Relaxed structures from a DFT study of a free-standing 0.65 nm thick (0001) film of Os (P63/mmc); 3 atomic layers, with 7.7 N atoms/nm² adsorbed in an ordered layer on the top face

They can include metastable forms, forms that only their symmetry keeps from distorting, and reference structures, such as a clean host or a free molecule. Many lattices were held, and may come from another functional.

A film (1 N and 6 Os atoms), relaxed in PBEsol:
7
Lattice="4.1108 2.3734 0 -1.3703 2.3734 0 0 0 19.3" pbc="T T F"
Os 2.738 3.129 7.615
Os 0.076 3.175 7.555
Os 1.352 3.911 9.639
Os 0.033 1.568 9.658
Os 2.689 3.102 11.792
Os -0.23 2.998 11.909
N 1.368 2.34 12.924

A film (1 N and 6 Os atoms), relaxed in PBEsol:
7
Lattice="4.1108 2.3734 0 -1.3703 2.3734 0 0 0 19.3" pbc="T T F"
Os 1.383 0.803 7.52
Os 2.75 3.174 7.553
Os 0.001 1.587 9.629
Os 2.766 1.602 9.63
Os 1.352 0.785 11.733
Os 2.784 3.194 11.781
N 2.698 1.562 12.913

A film (1 N and 6 Os atoms), relaxed in r2SCAN:
7
Lattice="4.1108 2.3734 0 -1.3703 2.3734 0 0 0 19.3" pbc="T T F"
Os 1.386 0.804 7.505
Os 2.754 3.177 7.546
Os 0.003 1.589 9.625
Os 2.767 1.602 9.627
Os 1.348 0.783 11.741
Os 2.784 3.194 11.789
N 2.693 1.559 12.925
